Simulation summary

MgTaCo2 (Fm-3m) by MACE-MPA-0 (machine-learned potential) -> longitudinal sound velocity v<sub>l</sub> (polycrystalline) 5.290 km/s, v<sub>t</sub> (polycrystal) 2.754 km/s, Debye temperature from elastic wave velocities 382.6 K
Sn<sub>2</sub>CdS<sub>3</sub> (tin cadmium sulfide) (Cmmm), Cmmm order by r2SCAN+D3(BJ) -> formation energy from the elements -0.56 eV per atom
Fe-Ir compound FeIr<sub>2</sub> (P-3m1), spins up-up-down by HSE -> magnetization M 0.39 μB per atom
BaCaGaO<sub>6</sub>Ru (F-43m) by rVV10 (remark: not the ground state) -> magnetization M 0.30 μB per atom
B1 PY by TASK -> DOS near E<sub>F</sub> (about ±0.2 eV) 0.030 states/eV per atom
As<sub>2</sub>Cr<sub>3</sub>O<sub>2</sub>Pb<sub>2</sub> (I-4m2) by HSE -> computed bandgap 0.00 eV
Ag<sub>2</sub>AsS<sub>4</sub>Sc (P2/m) by PBE0 -> strong-absorption edge at α = 10 × 10⁴ cm⁻¹ 2.732 eV, R(589 nm) 34.21 %, n(589 nm) 3.818, optical extinction coefficient at a wavelength of 589 nm 0.002, n(193 nm) 1.746, optical extinction coefficient at a wavelength of 193 nm 2.486
Ca<sub>3</sub>F<sub>2</sub>Fe<sub>2</sub>O<sub>5</sub> (I4/mmm) by r²SCAN -> spin polarization ratio near the Fermi energy -56.48 %, maximum local spin moment 3.918 Bohr magnetons
SrPtI<sub>6</sub> (strontium platinum iodide) (R-3m) by HSE06+D3 -> computed direct gap E<sub>g</sub>,dir 1.098 eV, m<sub>h</sub>* (harmonic average over directions) 1.661 m_0
ScTaO<sub>4</sub> (scandium tantalum oxide) (P2<sub>1</sub>) by rev-vdW-DF2 -> effective mass of electrons 2.07 m_0
C<sub>7</sub>Mo<sub>3</sub>Si<sub>4</sub> (R3m), at 7.5 GPa by GGA-PBEsol (remark: doubtful: the average over energy may be far from the value at the Fermi level itself, and can even change the other way) -> DOS near E<sub>F</sub> (about ±0.4 eV) 0.351 states/eV per atom
Mg-Rh-Pt compound MgRh<sub>6</sub>Pt (C2/m) by GGA-PBEsol -> cell volume per atom 14.0 Å^3/atom